compound & case & method & remark & d_Ti-Cl [angstrom] & shortest Ti–W bond length to the surface [angstrom] & max. Ti-W bond length (adsorbate-substrate) [angstrom] & height relative to the topmost heavy atom of the surface before adsorption [angstrom] \\
\hline
clean W(110) & Ti atom (in Cl2Ti; bonded to 2 Cl, and to 4 W of the surface) of the adsorbed product of the step TiCl3* → TiCl2* + Cl* (earlier: TiCl4 dissociates at its bond to Cl), surface coverage 0.88 nm⁻² & r²SCAN+rVV10 & the product may have lower forms & 2.34 & 2.63 & 2.96 & 2.1 \\